Relaxed structures from a DFT study of Zn on Al's site at the intrinsic stacking fault on (111) in AlN (F-43m)

They can include metastable forms, forms that only their symmetry keeps from distorting, and reference structures, such as a clean host or a free molecule. Many lattices were held, and may come from another functional. Learned potentials proposed many of the starting structures, and made any amorphous part.

A periodic cell with the fault and a point defect at one site (131 Al, 132 N and 1 Zn atoms, charge -1), relaxed in r2SCAN:
264
Lattice="9.2651 -5.3492 0 0 10.6984 0 0 0 27.6933" pbc="T T T"
Al 4.632 -2.675 0.017
Al 7.72 -2.674 0.017
Al 0 0 0.015
Al 3.087 0 0.016
Al 6.175 0.001 0.016
Al 9.264 0.001 0.017
Al 1.543 2.675 0.016
Al 4.632 2.675 0.016
Al 7.72 2.675 0.017
Al 3.088 5.349 0.016
Al 6.176 5.35 0.017
Al 1.543 8.024 0.017
N 4.632 -2.675 1.905
N 7.72 -2.674 1.905
N 0 0 1.903
N 3.088 0 1.904
N 6.175 0 1.903
N 1.543 2.675 1.904
N 4.632 2.675 1.904
N 7.721 2.675 1.905
N -0.001 5.35 1.905
N 3.088 5.348 1.903
N 6.177 5.349 1.905
N 1.544 8.023 1.905
Al 6.176 -3.566 2.543
Al 1.544 -0.891 2.541
Al 4.632 -0.891 2.541
Al 7.719 -0.891 2.54
Al 0 1.783 2.541
Al 3.088 1.783 2.54
Al 6.176 1.783 2.541
Al 1.544 4.457 2.541
Al 4.632 4.457 2.541
Al 7.722 4.458 2.54
Al 0 7.132 2.543
Al 3.088 7.13 2.54
N 6.176 -3.566 4.431
N 1.544 -0.892 4.425
N 4.632 -0.892 4.425
N 7.716 -0.889 4.425
N 0 1.783 4.425
N 3.088 1.783 4.425
N 6.176 1.783 4.425
N 1.543 4.457 4.425
N 4.632 4.457 4.425
N 7.724 4.46 4.425
N 0 7.132 4.431
N 3.088 7.127 4.425
Al 7.723 -4.457 5.068
Al 6.174 -1.782 5.068
Al 9.261 -1.781 5.062
Al 1.545 0.892 5.067
Al 4.631 0.892 5.067
Al 7.718 0.892 5.068
Al 3.088 3.565 5.067
Al 6.18 3.568 5.062
Al 1.544 6.238 5.068
Al 4.632 6.238 5.068
Al 0.002 8.916 5.068
Al 3.088 8.911 5.062
N 9.254 -1.777 6.937
N 1.545 0.891 6.948
N 4.632 0.891 6.948
N 3.088 3.565 6.948
N 6.188 3.572 6.937
N 3.088 8.902 6.937
N 7.724 -4.456 6.954
N 6.173 -1.782 6.954
N 7.718 0.894 6.954
N 1.543 6.236 6.954
N 4.633 6.236 6.954
N 0.004 8.916 6.954
Al 7.721 -2.671 7.591
Al 0.007 0.003 7.593
Al 3.088 -0.008 7.593
Al 6.17 0.003 7.593
Al 9.262 -0.002 7.591
Al 1.537 2.678 7.593
Al 4.639 2.678 7.593
Al 7.721 2.678 7.591
Al 3.088 5.341 7.593
Al 6.18 5.347 7.591
Al 1.548 8.021 7.591
Al 4.629 8.021 7.591
N 3.089 -0.118 9.438
N 1.443 2.733 9.437
N 4.734 2.732 9.438
N 7.705 -2.672 9.481
N 6.178 -0.001 9.482
N 9.255 0.012 9.481
N 7.738 2.677 9.481
N 3.089 5.349 9.482
N 6.188 5.361 9.481
N 1.539 8.007 9.481
N 4.638 8.007 9.481
N 0 10.697 9.482
Al 6.177 -3.567 10.108
Al 1.553 -0.896 10.101
Al 4.625 -0.896 10.101
Al 7.72 -0.891 10.106
Al 0.002 1.791 10.101
Zn 3.089 1.783 10.108
Al 6.176 1.791 10.101
Al 1.538 4.452 10.101
Al 4.64 4.452 10.101
Al 7.723 4.458 10.106
Al 0 7.132 10.108
Al 3.089 7.13 10.105
N 6.178 -3.567 12.008
N 9.262 -3.57 12.006
N 4.638 -0.895 12.006
N 7.725 -0.894 12.006
N 6.182 1.779 12.006
N 1.545 4.462 12.006
N 4.633 4.462 12.006
N 7.719 4.455 12.006
N 0.001 7.131 12.008
N 3.089 7.135 12.006
N 1.541 9.804 12.006
N 3.089 1.782 12.142
Al 7.723 -4.459 12.624
Al 3.089 -1.777 12.621
Al 6.178 -1.783 12.624
Al 1.55 0.894 12.629
Al 4.629 0.893 12.629
Al 7.721 0.89 12.624
Al 0.007 3.562 12.621
Al 3.089 3.56 12.629
Al 6.172 3.562 12.621
Al 1.546 6.24 12.624
Al 4.633 6.24 12.624
Al 0.001 8.915 12.624
N 3.09 -1.783 14.516
N 6.18 -1.786 14.516
N 1.531 0.883 14.531
N 4.648 0.883 14.531
N 7.725 0.89 14.516
N 0.002 3.565 14.516
N 3.09 3.582 14.531
N 6.177 3.565 14.516
N 9.264 3.563 14.516
N 1.545 6.243 14.516
N 4.634 6.243 14.516
N 7.719 6.239 14.516
Al 6.178 -3.567 15.122
Al 9.264 -3.568 15.124
Al 4.636 -0.893 15.125
Al 7.723 -0.893 15.121
Al 3.089 1.782 15.098
Al 6.18 1.781 15.125
Al 1.545 4.46 15.125
Al 4.634 4.46 15.125
Al 7.721 4.456 15.121
Al 0.001 7.132 15.122
Al 3.089 7.133 15.121
Al 1.543 9.805 15.124
N 6.178 -3.567 17.014
N 9.263 -3.565 17.016
N 4.634 -0.896 17.016
N 7.721 -0.892 17.013
N 3.089 1.782 17.003
N 6.181 1.784 17.016
N 1.542 4.459 17.016
N 4.636 4.459 17.016
N 7.723 4.458 17.013
N 0.001 7.132 17.014
N 3.089 7.131 17.013
N 1.545 9.803 17.016
Al 7.721 -4.458 17.622
Al 6.178 -1.784 17.622
Al 1.547 0.892 17.614
Al 4.632 0.892 17.614
Al 7.722 0.891 17.622
Al 0 3.566 17.622
Al 3.089 3.564 17.614
Al 6.179 3.566 17.622
Al 1.545 6.24 17.622
Al 4.634 6.24 17.622
Al 0.001 8.915 17.622
Al 3.089 8.914 17.622
N 7.721 -4.458 19.521
N 3.089 -1.784 19.522
N 6.177 -1.783 19.522
N 1.545 0.891 19.517
N 4.633 0.892 19.517
N 7.722 0.891 19.521
N 0 3.566 19.522
N 3.089 3.565 19.517
N 6.178 3.566 19.522
N 1.545 6.241 19.522
N 4.633 6.241 19.522
N 0 8.915 19.521
Al 4.633 -2.675 20.142
Al 7.721 -2.675 20.143
Al 0.001 0 20.14
Al 3.089 0 20.139
Al 6.176 0.001 20.14
Al 1.545 2.674 20.139
Al 4.632 2.674 20.139
Al 7.721 2.674 20.142
Al 0 5.349 20.142
Al 3.089 5.348 20.14
Al 6.177 5.349 20.142
Al 1.545 8.024 20.142
N 4.633 -2.675 22.039
N 7.721 -2.674 22.039
N 0 0 22.038
N 3.088 0 22.037
N 6.176 0 22.038
N 1.544 2.675 22.037
N 4.632 2.675 22.037
N 7.721 2.675 22.039
N 0 5.349 22.039
N 3.088 5.349 22.038
N 6.177 5.349 22.039
N 1.544 8.024 22.039
Al 6.177 -3.566 22.664
Al 1.544 -0.891 22.663
Al 4.632 -0.891 22.663
Al 7.72 -0.891 22.664
Al 0 1.783 22.663
Al 3.088 1.783 22.662
Al 6.176 1.784 22.663
Al 1.544 4.457 22.663
Al 4.633 4.457 22.663
Al 7.721 4.458 22.664
Al 0 7.132 22.664
Al 3.088 7.132 22.664
N 6.176 -3.566 24.558
N 1.544 -0.891 24.558
N 4.632 -0.891 24.558
N 7.72 -0.891 24.558
N 0 1.784 24.558
N 3.088 1.783 24.557
N 6.176 1.783 24.558
N 1.544 4.458 24.558
N 4.632 4.458 24.558
N 7.721 4.458 24.558
N 0 7.132 24.558
N 3.088 7.132 24.558
Al 7.72 -4.457 25.187
Al 3.088 -1.783 25.187
Al 6.176 -1.783 25.187
Al 1.544 0.892 25.186
Al 4.632 0.892 25.186
Al 7.72 0.892 25.187
Al -0.001 3.567 25.187
Al 3.088 3.566 25.186
Al 6.176 3.567 25.187
Al 1.544 6.241 25.187
Al 4.632 6.241 25.187
Al 0 8.916 25.187
N 7.72 -4.457 27.078
N 3.087 -1.783 27.078
N 6.176 -1.783 27.078
N 9.264 -1.783 27.078
N 1.543 0.892 27.077
N 4.631 0.892 27.077
N 7.72 0.892 27.078
N 3.087 3.566 27.077
N 6.176 3.567 27.078
N 1.543 6.241 27.078
N 4.632 6.241 27.078
N -0.001 8.916 27.078

A periodic cell with the fault and a point defect at one site (131 Al, 132 N and 1 Zn atoms, charge -1), relaxed in r2SCAN:
264
Lattice="9.2651 -5.3492 0 0 10.6984 0 0 0 27.6933" pbc="T T T"
Al 7.72 -2.671 0.026
Al 0.006 0.004 0.027
Al 3.088 -0.008 0.028
Al 6.169 0.004 0.027
Al 9.261 -0.002 0.026
Al 1.537 2.678 0.028
Al 4.639 2.679 0.028
Al 7.721 2.679 0.026
Al 3.088 5.341 0.027
Al 6.18 5.347 0.026
Al 1.547 8.022 0.026
Al 4.629 8.022 0.026
N 7.704 -2.671 1.915
N 3.088 -0.117 1.871
N 6.177 0 1.916
N 9.254 0.013 1.915
N 1.441 2.733 1.871
N 4.734 2.733 1.871
N 7.737 2.678 1.916
N 9.263 5.349 1.916
N 3.088 5.35 1.916
N 6.187 5.362 1.915
N 1.538 8.008 1.916
N 4.637 8.008 1.915
Al 6.176 -3.566 2.542
Al 1.552 -0.894 2.535
Al 4.624 -0.894 2.535
Al 7.719 -0.891 2.539
Al 0.001 1.792 2.535
Zn 3.088 1.783 2.541
Al 6.175 1.792 2.535
Al 1.537 4.452 2.535
Al 4.638 4.452 2.535
Al 7.722 4.459 2.539
Al -0.001 7.132 2.542
Al 3.088 7.131 2.539
N 6.176 -3.566 4.443
N 9.261 -3.57 4.44
N 4.637 -0.893 4.44
N 7.724 -0.893 4.44
N 6.18 1.78 4.44
N 1.545 4.463 4.44
N 4.631 4.463 4.44
N 7.717 4.456 4.44
N 0 7.132 4.443
N 3.088 7.136 4.44
N 1.539 9.805 4.44
N 3.088 1.783 4.569
Al 3.088 -1.775 5.054
Al 6.177 -1.782 5.057
Al 1.55 0.895 5.063
Al 4.626 0.895 5.063
Al 7.72 0.89 5.057
Al 0.006 3.562 5.054
Al 3.088 3.559 5.063
Al 6.17 3.562 5.054
Al 9.264 3.568 5.057
Al 1.545 6.241 5.057
Al 4.631 6.241 5.057
Al 7.721 6.239 5.057
N 3.088 -1.781 6.959
N 6.181 -1.784 6.961
N 1.533 0.885 6.978
N 4.644 0.885 6.978
N 7.724 0.889 6.961
N 0.002 3.565 6.959
N 3.089 3.579 6.978
N 6.175 3.565 6.959
N 9.261 3.565 6.961
N 1.545 6.245 6.961
N 4.632 6.245 6.961
N 7.718 6.238 6.961
Al 4.633 -2.671 7.575
Al 7.724 -2.677 7.575
Al 3.088 0.004 7.577
Al 6.181 -0.002 7.582
Al 1.548 2.672 7.577
Al 4.629 2.672 7.577
Al 7.718 2.672 7.575
Al 0.003 5.348 7.575
Al 6.174 5.348 7.575
Al 9.261 5.347 7.582
Al 3.089 5.354 7.582
Al 1.544 8.027 7.575
N 4.633 -2.673 9.479
N 7.723 -2.676 9.479
N 3.089 -0.001 9.483
N 6.181 -0.003 9.485
N 1.545 2.674 9.483
N 4.633 2.675 9.483
N 7.72 2.673 9.479
N 0.002 5.348 9.479
N 6.176 5.348 9.479
N 9.261 5.346 9.485
N 3.089 5.354 9.485
N 1.544 8.025 9.479
Al 6.177 -3.566 10.096
Al 1.544 -0.891 10.099
Al 4.634 -0.891 10.099
Al 7.724 -0.893 10.099
Al 0.001 1.782 10.099
Al 3.089 1.783 10.1
Al 6.177 1.782 10.099
Al 1.546 4.457 10.099
Al 4.632 4.457 10.099
Al 7.719 4.456 10.1
Al 0.001 7.132 10.096
Al 3.089 7.135 10.099
N 6.178 -3.567 11.997
N 1.545 -0.892 11.999
N 4.634 -0.892 11.999
N 7.723 -0.893 11.999
N 0.001 1.782 11.999
N 3.089 1.783 12
N 6.178 1.782 12
N 1.545 4.457 11.999
N 4.633 4.458 12
N 7.72 4.456 11.999
N 0.001 7.132 11.997
N 3.089 7.133 11.999
Al 7.721 -4.458 12.62
Al 3.089 -1.783 12.621
Al 6.178 -1.784 12.62
Al 1.545 0.891 12.621
Al 4.634 0.891 12.621
Al 7.722 0.891 12.62
Al 0.002 3.565 12.621
Al 3.089 3.566 12.621
Al 6.177 3.565 12.621
Al 1.545 6.241 12.62
Al 4.633 6.241 12.62
Al 0 8.915 12.62
N 7.722 -4.458 14.506
N 3.089 -1.783 14.507
N 6.178 -1.784 14.506
N 1.545 0.891 14.507
N 4.634 0.891 14.507
N 7.722 0.891 14.507
N 0.001 3.565 14.507
N 3.089 3.566 14.507
N 6.177 3.565 14.507
N 1.545 6.24 14.506
N 4.634 6.24 14.507
N 0.001 8.915 14.507
Al 6.178 -3.567 15.122
Al 1.545 -0.892 15.122
Al 4.634 -0.892 15.122
Al 7.722 -0.892 15.122
Al 0.001 1.782 15.122
Al 3.089 1.783 15.122
Al 6.178 1.782 15.122
Al 1.545 4.457 15.122
Al 4.633 4.457 15.122
Al 7.722 4.457 15.122
Al 0.001 7.132 15.122
Al 3.089 7.132 15.122
N 6.177 -3.567 17.006
N 1.545 -0.892 17.006
N 4.633 -0.892 17.006
N 7.722 -0.892 17.006
N 0.001 1.782 17.006
N 3.089 1.782 17.005
N 6.178 1.782 17.006
N 1.545 4.457 17.006
N 4.633 4.457 17.006
N 7.722 4.457 17.006
N 0.001 7.132 17.006
N 3.089 7.132 17.006
Al 7.722 -4.458 17.624
Al 3.089 -1.784 17.625
Al 6.178 -1.784 17.624
Al 1.545 0.891 17.624
Al 4.633 0.891 17.624
Al 7.722 0.891 17.624
Al 0.001 3.565 17.625
Al 3.089 3.565 17.624
Al 6.177 3.565 17.625
Al 1.545 6.24 17.625
Al 4.633 6.24 17.624
Al 0.001 8.915 17.624
N 7.721 -4.458 19.515
N 3.089 -1.784 19.515
N 6.177 -1.784 19.515
N 1.545 0.891 19.514
N 4.633 0.891 19.514
N 7.722 0.891 19.515
N 0 3.566 19.515
N 3.089 3.565 19.514
N 6.177 3.566 19.515
N 1.544 6.24 19.515
N 4.633 6.24 19.515
N 0 8.915 19.515
Al 4.633 -2.675 20.147
Al 7.721 -2.675 20.147
Al 0.001 0 20.146
Al 3.089 0 20.146
Al 6.177 -0.001 20.146
Al 1.545 2.674 20.146
Al 4.633 2.674 20.146
Al 7.721 2.674 20.147
Al 0 5.349 20.147
Al 3.089 5.348 20.146
Al 6.177 5.349 20.147
Al 1.544 8.023 20.148
N 4.633 -2.676 22.035
N 7.72 -2.675 22.035
N 0.001 0 22.033
N 3.089 -0.001 22.034
N 6.176 0 22.033
N 1.544 2.674 22.034
N 4.633 2.674 22.034
N 7.721 2.674 22.035
N 0 5.349 22.035
N 3.088 5.348 22.033
N 6.177 5.349 22.035
N 1.544 8.023 22.035
Al 6.177 -3.567 22.673
Al 1.544 -0.892 22.67
Al 4.633 -0.892 22.67
Al 7.719 -0.891 22.67
Al 0 1.783 22.67
Al 3.088 1.783 22.67
Al 6.177 1.782 22.67
Al 1.544 4.457 22.67
Al 4.632 4.457 22.67
Al 7.723 4.458 22.67
Al 0 7.132 22.673
Al 3.088 7.13 22.67
N 6.176 -3.566 24.56
N 1.544 -0.892 24.554
N 4.632 -0.892 24.554
N 7.717 -0.889 24.554
N 0 1.783 24.554
N 3.088 1.783 24.554
N 6.176 1.783 24.554
N 1.544 4.457 24.554
N 4.633 4.457 24.554
N 7.725 4.46 24.554
N 0 7.132 24.56
N 3.088 7.127 24.554
Al 7.723 -4.457 25.197
Al 6.174 -1.782 25.197
Al 9.261 -1.781 25.19
Al 1.545 0.892 25.196
Al 4.631 0.892 25.196
Al 7.718 0.892 25.197
Al 3.088 3.565 25.196
Al 6.18 3.568 25.19
Al 1.544 6.238 25.197
Al 4.632 6.238 25.197
Al 0.002 8.917 25.197
Al 3.088 8.911 25.19
N 7.724 -4.455 27.083
N 6.172 -1.782 27.082
N 9.253 -1.777 27.065
N 1.545 0.892 27.076
N 4.631 0.892 27.076
N 7.717 0.894 27.082
N 3.088 3.565 27.076
N 6.188 3.573 27.065
N 1.543 6.236 27.083
N 4.633 6.236 27.082
N 0.004 8.917 27.083
N 3.088 8.902 27.065

A periodic cell with the fault and a point defect at one site (131 Al, 132 N and 1 Zn atoms, charge -1), relaxed in r2SCAN:
264
Lattice="9.2651 -5.3492 0 0 10.6984 0 0 0 27.6933" pbc="T T T"
Al 4.632 -2.673 0.017
Al 7.716 -2.68 0.013
Zn 0.001 0 0.024
Al 3.088 0.008 0.013
Al 6.178 0 0.019
Al 1.551 2.669 0.013
Al 4.635 2.676 0.016
Al 7.73 2.672 0.013
Al 0.001 5.348 0.017
Al 3.089 5.349 0.019
Al 6.179 5.358 0.013
Al 1.537 8.021 0.013
N 4.637 -2.676 1.917
N 7.723 -2.669 1.919
N 3.093 -0.004 1.919
N 6.178 0 1.92
N 1.544 2.68 1.919
N 4.63 2.673 1.917
N 7.716 2.673 1.919
N 3.089 5.349 1.92
N 6.173 5.346 1.919
N 0.001 5.354 1.918
N 1.55 8.022 1.919
N 0.001 0 2.051
Al 6.184 -3.57 2.532
Al 1.539 -0.888 2.544
Al 4.633 -0.893 2.536
Al 7.723 -0.891 2.536
Al 0.001 1.776 2.544
Al 3.083 1.779 2.532
Al 6.176 1.784 2.536
Al 1.543 4.458 2.536
Al 4.634 4.456 2.536
Al 7.728 4.461 2.544
Al 0.001 7.14 2.532
Al 3.09 7.134 2.536
N 6.18 -3.567 4.438
N 4.636 -0.894 4.44
N 7.722 -0.887 4.44
N 3.087 1.782 4.438
N 6.173 1.782 4.44
N 1.544 4.462 4.44
N 4.63 4.455 4.44
N 0.001 7.135 4.438
N 3.093 7.131 4.44
N 1.557 -0.898 4.459
N 0.001 1.796 4.458
N 7.71 4.451 4.459
Al 7.725 -4.46 5.057
Al 3.094 -1.786 5.062
Al 6.181 -1.785 5.054
Al 1.541 0.889 5.057
Al 4.63 0.889 5.054
Al 7.721 0.895 5.054
Al 0.001 3.571 5.061
Al 3.086 3.564 5.054
Al 6.173 3.563 5.062
Al 1.545 6.244 5.054
Al 4.636 6.238 5.054
Al 0.001 8.919 5.057
N 7.721 -4.458 6.962
N 3.093 -1.786 6.964
N 6.179 -1.784 6.957
N 1.545 0.891 6.962
N 4.632 0.89 6.957
N 7.721 0.893 6.957
N 0.001 3.571 6.963
N 3.087 3.565 6.957
N 6.173 3.563 6.964
N 1.545 6.242 6.957
N 4.634 6.239 6.957
N 0 8.915 6.962
Al 4.636 -2.677 7.577
Al 7.723 -2.675 7.577
Al 0.001 0 7.577
Al 3.088 -0.002 7.577
Al 6.177 0 7.574
Al 1.543 2.674 7.577
Al 4.63 2.673 7.577
Al 7.721 2.676 7.577
Al 3.089 5.349 7.574
Al 6.178 5.348 7.577
Al 0 5.352 7.577
Al 1.545 8.025 7.577
N 4.635 -2.676 9.477
N 7.722 -2.674 9.477
N 0 0 9.478
N 3.089 -0.001 9.477
N 6.177 0 9.475
N 1.544 2.675 9.477
N 4.631 2.673 9.477
N 7.721 2.674 9.477
N 3.089 5.349 9.475
N 6.177 5.349 9.477
N 0 5.351 9.477
N 1.545 8.023 9.477
Al 6.178 -3.567 10.099
Al 1.545 -0.892 10.098
Al 4.633 -0.892 10.097
Al 7.721 -0.891 10.097
Al 0 1.783 10.099
Al 3.088 1.782 10.099
Al 6.176 1.783 10.097
Al 1.544 4.458 10.097
Al 4.633 4.457 10.097
Al 7.721 4.457 10.099
Al 0 7.133 10.099
Al 3.089 7.132 10.097
N 6.177 -3.567 11.995
N 1.545 -0.892 11.995
N 4.633 -0.892 11.994
N 7.721 -0.891 11.994
N 0 1.783 11.996
N 3.088 1.783 11.995
N 6.177 1.783 11.994
N 1.545 4.458 11.995
N 4.632 4.457 11.994
N 7.721 4.457 11.996
N 0 7.132 11.995
N 3.089 7.132 11.995
Al 7.721 -4.458 12.621
Al 3.089 -1.784 12.62
Al 6.177 -1.783 12.62
Al 1.544 0.891 12.621
Al 4.633 0.891 12.62
Al 7.721 0.892 12.62
Al 0 3.566 12.62
Al 3.088 3.566 12.62
Al 6.177 3.566 12.62
Al 1.544 6.241 12.62
Al 4.633 6.24 12.62
Al 0 8.915 12.621
N 7.721 -4.458 14.504
N 3.089 -1.783 14.504
N 6.177 -1.783 14.504
N 1.545 0.892 14.504
N 4.633 0.891 14.504
N 7.721 0.891 14.504
N 0 3.566 14.504
N 3.089 3.566 14.504
N 6.177 3.566 14.504
N 1.544 6.241 14.504
N 4.633 6.241 14.504
N 0 8.915 14.504
Al 6.177 -3.566 15.123
Al 1.544 -0.892 15.123
Al 4.633 -0.892 15.123
Al 7.721 -0.892 15.123
Al 0 1.783 15.123
Al 3.089 1.783 15.123
Al 6.177 1.783 15.123
Al 1.545 4.458 15.123
Al 4.633 4.458 15.123
Al 7.721 4.458 15.123
Al 0 7.132 15.123
Al 3.089 7.132 15.123
N 6.177 -3.566 17.004
N 1.544 -0.891 17.003
N 4.633 -0.891 17.004
N 7.721 -0.892 17.004
N 0 1.783 17.004
N 3.089 1.784 17.004
N 6.177 1.783 17.004
N 1.545 4.458 17.004
N 4.633 4.458 17.004
N 7.721 4.458 17.004
N 0 7.132 17.004
N 3.088 7.132 17.004
Al 7.721 -4.458 17.627
Al 3.088 -1.783 17.626
Al 6.177 -1.783 17.627
Al 1.545 0.892 17.626
Al 4.633 0.892 17.627
Al 7.721 0.891 17.627
Al 0 3.566 17.626
Al 3.089 3.567 17.627
Al 6.177 3.567 17.626
Al 1.545 6.241 17.628
Al 4.633 6.241 17.627
Al 0 8.915 17.627
N 7.721 -4.457 19.513
N 3.088 -1.782 19.512
N 6.177 -1.782 19.515
N 1.545 0.892 19.513
N 4.633 0.892 19.515
N 7.721 0.891 19.515
N 0 3.565 19.513
N 3.089 3.567 19.515
N 6.178 3.567 19.512
N 1.544 6.24 19.515
N 4.632 6.241 19.515
N 0 8.916 19.513
Al 4.631 -2.673 20.149
Al 7.721 -2.674 20.149
Al 0 0 20.15
Al 3.089 0 20.149
Al 1.544 2.675 20.149
Al 4.635 2.676 20.149
Al 7.721 2.675 20.149
Al 0 5.347 20.149
Al 6.177 5.35 20.149
Al 1.544 8.024 20.149
Al 6.177 0 20.152
Al 3.089 5.35 20.152
N 4.629 -2.672 22.033
N 7.721 -2.674 22.033
N 0.001 0 22.033
N 3.089 0.001 22.033
N 6.177 0.001 22.039
N 1.545 2.675 22.033
N 4.637 2.678 22.033
N 7.722 2.675 22.033
N 0.001 5.345 22.033
N 3.089 5.35 22.039
N 6.177 5.35 22.033
N 1.544 8.024 22.033
Al 6.174 -3.564 22.669
Al 1.544 -0.89 22.676
Al 4.631 -0.89 22.676
Al 7.722 -0.893 22.677
Al 0.001 1.782 22.676
Al 3.092 1.785 22.669
Al 6.179 1.785 22.676
Al 1.544 4.456 22.676
Al 4.635 4.459 22.676
Al 7.723 4.459 22.676
Al 0 7.129 22.669
Al 3.087 7.134 22.676
N 6.166 -3.559 24.544
N 3.1 1.79 24.544
N 0.001 7.12 24.544
N 1.544 -0.89 24.555
N 4.63 -0.888 24.562
N 7.721 -0.895 24.562
N 0.001 1.783 24.555
N 6.182 1.785 24.562
N 1.546 4.454 24.562
N 4.636 4.461 24.562
N 7.722 4.459 24.556
N 3.085 7.134 24.562
Al 7.715 -4.453 25.201
Al 3.082 -1.779 25.199
Al 6.174 -1.784 25.198
Al 1.551 0.896 25.201
Al 4.633 0.896 25.198
Al 7.725 0.89 25.198
Al 0.001 3.559 25.2
Al 3.093 3.564 25.198
Al 6.184 3.571 25.2
Al 1.541 6.239 25.198
Al 4.633 6.245 25.198
Al 0.001 8.908 25.201
N 7.62 -4.399 27.044
N 1.646 0.95 27.044
N 0.001 8.799 27.044
N 3.09 -1.784 27.088
N 6.167 -1.77 27.087
N 4.649 0.895 27.087
N 7.716 0.877 27.087
N 0.001 3.568 27.088
N 3.1 3.579 27.087
N 6.177 3.566 27.088
N 1.551 6.226 27.087
N 4.617 6.244 27.087
